We ran rev-vdW-DF2 on Ge3As2P (C2/m) and found that its formation energy is -0.03 eV/atom.

When Zn2GaPN4 (I-4) is calculated with derived from a search for surface states (r²SCAN), the share of the crystal's semilocal gap that the face keeps is 55 %.